Cs2TlMnCl6 in Fm-3m by r2SCAN meta-GGA -> total magnetic moment per atom 0.40 Bohr magnetons per atom
Co₄TaTi₅ in P4/mmm, No. 123, (110) surface plane, slab thickness = 4.2 Å by DFT (PBEsol) -> total magnetic moment per atom 0.00 Bohr magnetons per atom
Pd₂Eu₅ in C2/c, No. 15, (100) surface plane, slab thickness = 8.2 Å by r2SCAN meta-GGA -> total magnetic moment per atom 5.23 Bohr magnetons per atom
InCuGd in P6̄2m, No. 189 by DFT (PBEsol) -> total magnetic moment per atom 2.40 Bohr magnetons per atom
Pt₃Mn in P6₃/mmc, No. 194, (0001) surface plane, slab thickness = 9.0 Å by HSE06 hybrid DFT -> total magnetic moment per atom 1.33 Bohr magnetons per atom
PtPd₅Fe₂ in I4/mmm, No. 139 by DFT (PBEsol) -> total magnetic moment per atom 1.08 Bohr magnetons per atom
In₄RhSc₅ in P4/mmm, No. 123, (101) surface plane, slab thickness = 12.5 Å by MGGAC (remark: doubtful) -> total magnetic moment per atom 0.06 Bohr magnetons per atom
NiPSe3 in R-3 by optB88-vdW (remark: not the ground state) -> total magnetic moment per atom 0.33 Bohr magnetons per atom
CrCo5Al4 in P4/mmm, (110) surface, 6.0 Å film by DFT (PBEsol) -> total magnetic moment per atom 0.10 Bohr magnetons per atom
TaRu2Fe in Fm-3m, (110) surface, 4.3 Å film by DFT-LDA -> total magnetic moment per atom 0.90 Bohr magnetons per atom
GaNiPdMn in I4̄m2, No. 119, (100) surface plane, slab thickness = 7.6 Å by r2SCAN meta-GGA -> total magnetic moment per atom 1.20 Bohr magnetons per atom
Heusler InAg₂Er, (110) surface plane, slab thickness = 7.3 Å by DFT (PBEsol) -> total magnetic moment per atom 0.61 Bohr magnetons per atom
FeLaF₆ in Fm3̄m, No. 225, (001) surface plane, slab thickness = 12.8 Å by HSE12 -> total magnetic moment per atom 0.62 Bohr magnetons per atom
AlCo₂Mo in Fm3̄m, No. 225, (110) surface plane, slab thickness = 4.1 Å by DFT (PBEsol) -> total magnetic moment per atom 0.11 Bohr magnetons per atom
SnFe₃ in Pm3̄m, No. 221, (111) surface plane, slab thickness = 8.6 Å by DFT-LDA -> total magnetic moment per atom 1.70 Bohr magnetons per atom
EuIn4 in C2/m, (100) surface, 11.1 Å film by HSE06 hybrid DFT -> total magnetic moment per atom 1.42 Bohr magnetons per atom
CrRbSe₂ in P3̄m1, No. 164, (112̄0) surface plane, slab thickness = 7.6 Å by r2SCAN meta-GGA -> total magnetic moment per atom 0.75 Bohr magnetons per atom
CrSeBr (chromium selenide bromide) in Pmmn, No. 59, freestanding sheet, 1 layer thick by rVV10+SOC -> total magnetic moment per atom 1.00 Bohr magnetons per atom
RhMnAs in P6₃mc, No. 186, (112̄0) surface plane, slab thickness = 6.0 Å by HSE06 hybrid DFT -> total magnetic moment per atom 1.42 Bohr magnetons per atom
Ni₂Fe₇ in P3̄m1, No. 164 by DFT (PBEsol) -> total magnetic moment per atom 2.15 Bohr magnetons per atom
Ni₂Co₅Fe in I4/mmm, No. 139 by DFT (PBEsol) -> total magnetic moment per atom 1.49 Bohr magnetons per atom
Ti3Co3NiPtAl2 in Cm by DFT (PBEsol) -> total magnetic moment per atom 0.08 Bohr magnetons per atom
IrCs₂FCl₅ in I4mm, No. 107, (100) surface plane, slab thickness = 3.6 Å by DFT (PBEsol) -> total magnetic moment per atom 0.11 Bohr magnetons per atom
Cr₂La₃N₆ in I4/mmm, No. 139, (101) surface plane, slab thickness = 3.7 Å by HISS (remark: doubtful) -> total magnetic moment per atom 0.27 Bohr magnetons per atom